First-principles data

With r²SCAN, we obtain for an O vacancy with 2 N in place of 2 O beside it near the interface of amorphous Al2O3 on amorphous InGaZn4O7 (0.2 Å into the amorphous Al2O3 from interface 1) (remark: one site in one model; shallow levels aren't counted; includes a wider rearrangement of the stack) a stable charge state at the VBM of amorphous InGaZn4O7 of 3 e and a q at EF = E_CBM of amorphous InGaZn4O7 of 0.00 e.
With TASK, we obtain for a Zn vacancy with extra H near the interface of a-HfO2 deposited on a-InGaZn4O7 (2.2 angstroms inside the InGaZn4O7 (amorphous) from interface 1) (remark: one site in one model; shallow levels aren't counted; the passivant doesn't stay bonded at the defect; the defect moves or rebonds away from this site; includes a wider rearrangement of the stack; its depth differs with its charge) a stable charge state at the VBM of amorphous InGaZn4O7 of 2 e and a q at EF = E_CBM of amorphous InGaZn4O7 of -1 e.